DFT results

We ran r2SCAN with spin–orbit coupling on O2Sc2Se in I4/mmm and found that its valence spin splitting is 0.00 meV, its valence spin splitting coefficient α is 0.00 eV Å, its conduction spin splitting is 0.00 meV and its conduction spin splitting coefficient α is 0.00 eV Å. When Br6H2Si in C2/c is calculated with r2SCAN with spin–orbit coupling, the valence spin splitting is 0.00 meV, the valence spin splitting coefficient α is 0.00 eV Å, the conduction spin splitting is 0.00 meV and the conduction spin splitting coefficient α is 0.00 eV Å.